DFT results

| compound | symmetry | system | method | remark | result |
|---|---|---|---|---|---|
| LaPt₂Cu | R3̄m, no. 166 | - | DFT (r2SCAN) | - | electrons per atom (filled shells, Cu 3d) 9.7; band centre from the Fermi level (filled shells, Cu 3d) -2.51 eV |
| Ag₅PaS₅ | C2/m, no. 12 | - | DFT (r2SCAN) | - | field gradient Vzz (Pa) -19.0 ×10²¹ V/m²; field gradient's asymmetry (Pa) 0.26 |
| RbCo₂ScBr₈ | C2/m, no. 12 | - | r2SCAN+U+rVV10 | - | net moment 0.0 μB per atom |
| La₄Ir₂Ag | R3̄m, no. 166 | Mössbauer signal from 193Ir nuclei | r2SCAN+rVV10 | - | isomer shift against Ir metal (Ir) 3.77 mm/s |
| Ta₅Nb₂Ni₆ | R3̄m, no. 166 | - | DFT (r2SCAN) | metallic, and in good metals electrons carry most of the heat | bulk over shear modulus 2.20; longitudinal sound speed 5.30 km/s; transverse sound speed 2.82 km/s; mean sound speed 3.15 km/s; Debye temperature 387 K; minimum lattice thermal conductivity 1.0 W/(m K) |
| pentasodium aluminate (Na₅AlO₄) | Pbca, no. 61 | - | DFT (r2SCAN) | - | hole mass (along b) 13 m_e; hole mass (along a) 33 m_e |
| Ca₂Ni₂Ge | C2/c, no. 15 | - | DFT (r2SCAN) | - | states at the Fermi level per eV per atom of its element (Ca 3d) 0.33; states at the Fermi level per eV per atom of its element (Ni 3d) 0.52; states at the Fermi level per eV per atom of its element (Ge 4s) 0.023; states at the Fermi level per eV per atom of its element (Ge 4p) 0.65 |
| CrTaNbO6 | P42nm | - | r2SCAN+U | - | electron density of states mass 3.3 m_e; effective density of conduction states at 300 K 1.5e+20 per cm³; distance to the next conduction band of its spin 0.26 eV; hole mass 2.2 m_e; hole density of states mass 10 m_e; effective density of valence states at 300 K 8.2e+20 per cm³ |